BEEF-vdW on rev-vdW-DF2 geometries run on bare Ni(111), ordered monolayer of the alcohol C8H18O (R-OH → RO* + ½ H2, R = octyl), 4.81 molecules per nm², 1 per cell (remark: not checked against measurements; uncertain by about 0.2 μB) finished: adsorption-induced change in the spin magnetic moment of the ferromagnetic slab = 0.2 μB per molecule
BEEF-vdW on rev-vdW-DF2 geometries run on bare Co(0001), ordered monolayer of the carboxylic acid C19H38O2 (R-COOH → RCOO* + ½ H2, R = octadecyl), 3.81 molecules per nm², 1 per cell (remark: not checked against measurements; uncertain by about 0.2 μB) finished: adsorption-induced change in the spin magnetic moment of the ferromagnetic slab = 0.0 μB per molecule